First-principles data

At the LAK on r2SCAN geometries level, an In atom (neighbours O at 2.03, 2.06, 2.07 and 2.08 Å; nearest metal In at 3.36 Å; 5.95 Å from the defect) at an O vacancy holding one H (charge 0; as H on metal; the missing O was bonded to 2 Ga and 1 Zn; nearest metals Ga at 1.8 Å, Ga at 1.8 Å, In at 3.0 Å, Zn at 3.1 Å and Zn at 4.0 Å) in amorphous InGaZnO4 of low density (5.24 g/cm³) (remark: not checked against measurements; a learned potential made the glass; the isotropic part lacks core polarization; this form is never the stable one in HSE06) shows an isotropic ¹¹⁵In hyperfine coupling of 43.5 MHz, a principal ¹¹⁵In hyperfine value (smallest in size) of 42.5 MHz, a principal ¹¹⁵In hyperfine value (middle in size) of 42.6 MHz and a principal ¹¹⁵In hyperfine value (largest in size) of 45.2 MHz.